Calculated properties

When a (11-20) slab of SrLaIr2Ga2 intermetallic (P-3m1, No. 164) (film thickness 8.6 Å) is calculated with HSE06 hybrid DFT, the DOS near E_F (about ±0.2 eV) is 0.464 states/eV per atom. When ZrGe (Pnma) is calculated with r2SCAN+SOC, the DOS near E_F (about ±0.2 eV) is 0.222 states/eV per atom. We ran optPBE-vdW on a (10-10) film of LaScPd2Ga2 intermetallic (around 12 Å in thickness) and found that its DOS near E_F (about ±0.2 eV) is 0.815 states/eV per atom. We ran r2SCAN meta-GGA on a (110) slab of Ta2WMo intermetallic (P4/mmm, No. 123) (film thickness 9.1 Å) and found that its DOS near E_F (about ±0.2 eV) is 0.817 states/eV per atom. When the niobium ruthenium telluride Nb2RuTe4 (C2/m, No. 12) is calculated with r2SCAN meta-GGA, the DOS near E_F (about ±0.2 eV) is 0.413 states/eV per atom. When a (110) slab of gold silver germanide Au6Ag2Ge (Cmmm, No. 65) (film thickness 13.8 Å) is calculated with WC, the DOS near E_F (about ±0.2 eV) is 0.369 states/eV per atom. We ran r2SCAN-L on SiSn (I213, No. 199) and found that its DOS near E_F (about ±0.2 eV) is 0.381 states/eV per atom. When a (110) slab of YSc8 intermetallic (I4/mmm, No. 139) (film thickness 13.8 Å) is calculated with r2SCAN meta-GGA, the DOS near E_F (about ±0.2 eV) is 2.314 states/eV per atom. We ran HSE06 hybrid DFT on a (110) slab of RuIr3 intermetallic (P4/mmm, No. 123) (film thickness 5.7 Å) (remark: doubtful) and found that its DOS near E_F (about ±0.2 eV) is 0.817 states/eV per atom. When the (100) surface of WCoPt2 (I4/mmm) (5.7 Å film) is calculated with HSE06 hybrid DFT (remark: doubtful), the DOS near E_F (about ±0.2 eV) is 0.323 states/eV per atom and the spin polarization around the Fermi energy is 0.83 %. We ran DFT (PBEsol) on a (110) slab of Gd2AgZn intermetallic (P4/mmm, No. 123) (film thickness 10.1 Å) and found that its DOS near E_F (about ±0.2 eV) is 1.342 states/eV per atom, its spin polarization around the Fermi energy is -12.39 % and its largest local magnetic moment (spin contribution) is 7.090 μ_B. We ran WC on a (001) slab of scandium platinum germanide ScPtGe (Pnma, No. 62) (film thickness 14.8 Å) (remark: doubtful) and found that its DOS near E_F (about ±0.2 eV) is 0.499 states/eV per atom. When a (100) slab of plutonium iridium silicide PuIr2Si2 (P4/nmm, No. 129) (film thickness 6.1 Å) is calculated with r2SCAN meta-GGA (remark: not the ground state), the DOS near E_F (about ±0.2 eV) is 0.741 states/eV per atom, the spin polarization around the Fermi energy is 46.45 % and the largest local magnetic moment (spin contribution) is 5.096 μ_B. When CO5Ti4 (100) (C2/m, No. 12) (film thickness 18.3 Å) is calculated with HISS, the DOS near E_F (about ±0.2 eV) is 0.153 states/eV per atom. We ran r2SCAN+rVV10 on the (100) surface of HfNb2TiO8 (Imm2) (10.1 Å film) and found that its DOS near E_F (about ±0.2 eV) is 0.433 states/eV per atom. When NdNiSb2 (P4/nmm) is calculated with PBEsol+SOC, the DOS near E_F (about ±0.2 eV) is 2.151 states/eV per atom, the largest local magnetic moment (spin contribution) is 2.993 μ_B and the largest magnitude of the atomic orbital moment μ_L is 2.875 μ_B.